Computed values

When monoclinic MnFe₅Sn₂Ge₂ (Cm) (uniaxial ε_[100] = +3%, ε_⊥ = 0) is calculated with PBE+rVV10L, the density of states within about 0.2 eV of the Fermi energy is 0.594 states/eV per atom, the spin polarization around the Fermi energy is -5.95 % and the largest local spin magnetic moment μ_spin is 2.224 Bohr magnetons.
When monoclinic MnCu₅ (P2/m) is calculated with PBE, the density of states within about 0.2 eV of the Fermi energy is 0.463 states/eV per atom, the spin polarization around the Fermi energy is -34.58 % and the largest local spin magnetic moment μ_spin is 3.374 Bohr magnetons.
When orthorhombic NiCu₃ (Cmmm) ((100) plane strained biaxially by +2.4%) is calculated with r2SCAN, the density of states within about 0.2 eV of the Fermi energy is 0.458 states/eV per atom and the Fermi-surface average of v_F is 5.438 10⁵ m/s.
We ran LDA (VWN) on a sheet of Ga2SeTe2 and found that its density of states within about 0.2 eV of the Fermi energy is 0.406 states/eV per atom.
When hexagonal TiOsP (P6̄2m) is calculated with PBEsol, the density of states within about 0.2 eV of the Fermi energy is 0.719 states/eV per atom.
We ran LDA+U on tetragonal InSr₂VO₆ (P4/mmm) and found that its density of states within about 0.2 eV of the Fermi energy is 0.079 states/eV per atom.
When a nanosheet of WReS₄ is calculated with LDA, the density of states within about 0.2 eV of the Fermi energy is 0.526 states/eV per atom.
We ran PBE on cubic CdRhPtBi (F4̄3m) and found that its density of states within about 0.2 eV of the Fermi energy is 0.899 states/eV per atom and its Fermi-surface average of v_F is 3.478 10⁵ m/s.
When tetragonal IrCo₂ (I4/mcm) is calculated with PBEsol (remark: doubtful), the density of states within about 0.2 eV of the Fermi energy is 1.445 states/eV per atom.
When tetragonal PbGe₃ (P4̄m2) is calculated with r2SCAN+rVV10, the density of states within about 0.2 eV of the Fermi energy is 0.077 states/eV per atom, the shear modulus (VRH average) is 31.56 GPa, the Young's modulus (Voigt–Reuss–Hill average) is 79.53 GPa, the C11 is 101.2 GPa, the C12 is 26.05 GPa and the C13 is 38.92 GPa.
We ran PBEsol on trigonal Pt₂NiCuAl₅ (P3m1) and found that its density of states within about 0.2 eV of the Fermi energy is 0.503 states/eV per atom.
When rhombohedral LaSbRu₂O₆ (R3) is calculated with BLYP, the density of states within about 0.2 eV of the Fermi energy is 0.696 states/eV per atom.